Computed values

r2SCAN predicts that ThCoSi3 [I4mm] has a mean energy of a set of vacancies of 1.65 eV.

Experiment gives CaSO4 (Cmcm) a formation enthalpy of -1434.1 kJ/mol, or -2.4772 eV/atom (orthorhombic, 298 K). r2SCAN gives anhydrous calcium sulfate (CaSO₄) [Cmcm] a formation energy of -2.4 eV/atom.

r2SCAN predicts that the (0001) surface of KPt2Sn [P63/mmc] (another cut) has a surface energy of 0.5 J/m2.

PBEsol gives ScCoSi [Pnma] a density of 5.16 g/cm³ and a states at Fermi level of 0.50 per eV per atom.

r2SCAN gives Cs₂KSc₉Hf₆N₁₈ [P3̄1m] a net magnetic moment of 0.0 μB/atom.

r2SCAN predicts that Zn₉Ge₈Ta₂O₃₀ [R3] has a density of 6.73 g/cm³, an energy above competing phases of 39 meV/atom and a cohesive energy of 4.89 eV/atom.

HSE06 gives Be₂GeO₄ [I4̄2d] a volume of 9 Å³/atom.

r2SCAN+rVV10 predicts that the (100) surface of Rh3SbTe2 [Cmcm] has a work function of 4.7 eV.

r2SCAN+rVV10 gives TaNi5Te2 [I4/mmm] a density of 9.08 g/cm³, an energy above competing phases of 87 meV/atom, a cohesive energy of 4.93 eV/atom and a states at Fermi level of 0.61 per eV per atom.

r2SCAN gives the (001) surface of layered perovskite Sr2MoO4 [I4/mmm] an adsorption energy of whole H2 in r2SCAN of -0.10 eV.

r2SCAN gives Cu₄ScSe₄ [P3̄m1] a formation energy of -0.6 eV/atom.

r2SCAN+U gives La₂MnHfO₆ [P2₁/c] a shear modulus of 65 GPa and a Young's modulus of 171 GPa.

r2SCANh predicts that CuZn₂₃O₂₄ [Cmmm] has a calculated band gap of 2.0 eV.

r2SCAN+rVV10 predicts that BaCd2Te3 [Pmn21] has a bulk modulus of 32 GPa.

r2SCAN gives the (011̄8) ScHf₂TaC₄ surface [R3̄m] a work function of 4.0 eV.

r2SCAN+rVV10 predicts that the (0001) K₂Cd₃Te₄ surface [P3̄m1] has a surface energy of 0.4 J/m2.

r2SCAN+rVV10 gives Ti2SiTe2 [R-3m] a calculated band gap of 0.0 eV.

r2SCAN+rVV10 predicts that Cs₂Sb₂As₄Te [P1̄] has a shear modulus of 5 GPa and a Young's modulus of 14 GPa.

r2SCAN predicts that AgNiO2 [P21/m] has a calculated band gap of 0.0 eV.

LDA against the same mixture relaxed again gives MgZrAs2 [P63mc] (compare: mixture) an energy in LDA above the mixture of its competing phases of 45 meV per atom.

learned potential, on a structure that it relaxed and DFT didn't gives the (100) AlTi₇N₈ surface [Fm3̄m] an adsorption energy of N2 by a learned potential, on a structure that it relaxed and DFT didn't of -0.33 eV, an adsorption energy of H2O by a learned potential, on a structure that it relaxed and DFT didn't of -0.74 eV and an adsorption energy of N2 less that of H2O by a learned potential, on a structure that it relaxed and DFT didn't of 0.42 eV.

r2SCAN+rVV10 predicts that the (210) surface of Li3SbSe4 [Pna21] has a surface energy of 0.4 J/m2.

HSE06 gives Ac₂MgGeO₆ [R32] a volume of 12 Å³/atom.

HSE06 predicts that K₆In₂NHS₅ [P1] has a calculated band gap of 3.3 eV.